First-principles data

C4 Hf2 Nb1 Si1 (P3m1) by HSE06 -> electronic DOS in a window of about ±0.2 eV centered on the Fermi energy 0.382 states/eV per atom
Mg1 Pt2 W1 (P4/mmm) by LDA -> electronic DOS in a window of about ±0.2 eV centered on the Fermi energy 0.502 states/eV per atom
Ti2TaMo2 (R-3m) by r2SCAN+SOC -> electronic DOS in a window of about ±0.2 eV centered on the Fermi energy 1.090 states/eV per atom
TaMo3 (P4/nmm) by PBEsol -> electronic DOS in a window of about ±0.2 eV centered on the Fermi energy 0.438 states/eV per atom
Ca1 Cd2 Ge1 Si1 (I4mm), using the CaAg2GeSi cell parameters by LDA -> electronic DOS in a window of about ±0.2 eV centered on the Fermi energy 0.385 states/eV per atom
Cd1 Na2 Pb1 (F-43m) by LDA -> electronic DOS in a window of about ±0.2 eV centered on the Fermi energy 0.161 states/eV per atom, mean carrier speed at the Fermi energy 7.355 10⁵ m/s
palladium silicide (Pd2Si) (P4/nmm) by MS1 -> electronic DOS in a window of about ±0.2 eV centered on the Fermi energy 0.125 states/eV per atom, energy per atom referenced to the P-62m structure 77.08 meV atom⁻¹
LaGa6Zn (P4/mmm) by WC -> electronic DOS in a window of about ±0.2 eV centered on the Fermi energy 0.338 states/eV per atom
Au1 Ir1 Pt1 Ti1 (Pmmm) by r2SCAN+SOC -> electronic DOS in a window of about ±0.2 eV centered on the Fermi energy 0.334 states/eV per atom
C1 Si1 Sn6 (P3m1), under biaxial strain of +1.5% in the (0001) plane, other dimensions fixed by BEEF-vdW -> electronic DOS in a window of about ±0.2 eV centered on the Fermi energy 0.304 states/eV per atom, elastic strain energy 3.489 meV atom⁻¹, average in-plane stress (tensile positive) 1.315 GPa
Ag1 Pd2 Zn1 (Fm-3m), at a pressure of 12 GPa by MS2 -> electronic DOS in a window of about ±0.2 eV centered on the Fermi energy 0.165 states/eV per atom, mean carrier speed at the Fermi energy 10.50 10⁵ m/s
Ge2 Ir1 (I4/mcm) by HSE06 -> electronic DOS in a window of about ±0.2 eV centered on the Fermi energy 0.295 states/eV per atom, energy per atom referenced to the Fm-3m structure 58.97 meV atom⁻¹
Zr2Nb2VN5 (P3m1) by MS-PBEl -> electronic DOS in a window of about ±0.2 eV centered on the Fermi energy 0.361 states/eV per atom
Au2 Cu1 Sb1 Se4 (I-42m), at a pressure of 1.5 GPa by PBEsol -> electronic DOS in a window of about ±0.2 eV centered on the Fermi energy 0.447 states/eV per atom
Pt1 Sb2 Zr6 (P-62m), +1.2% equibiaxial strain in (11-20) by r2SCAN+SOC -> electronic DOS in a window of about ±0.2 eV centered on the Fermi energy 0.657 states/eV per atom, elastic strain energy 4.023 meV atom⁻¹, average in-plane stress (tensile positive) 2.398 GPa
Mg2 Ni1 Pd1 (Fm-3m) by LDA -> electronic DOS in a window of about ±0.2 eV centered on the Fermi energy 0.503 states/eV per atom, mean carrier speed at the Fermi energy 5.919 10⁵ m/s